Computed values

intermetallic Cu₆GaSn in P-6m2, hexagonal was studied in GGA-PBEsol, where its enthalpy of formation equals -0.05 eV per atom.
The neutral Se_S defect in a sheet of TiSSe (36-atom cell, from the pure elements) was studied in DFT-LDA (remark: doubtful: it includes the strain energy of another functional's geometry), where its formation energy equals 0.52 eV.
a (010)-oriented intermetallic Ba₂Sn surface in Pnma, orthorhombic (5.5 Å film) was studied in WC, where its ionization energy equals 1.82 eV.
a (010)-oriented Zn₃MgS₃Se surface in Cm, monoclinic (9.7 Å film) was studied in TPSS (remark: doubtful: it includes the strain energy of another functional's geometry), where its surface energy equals 0.35 J/m2.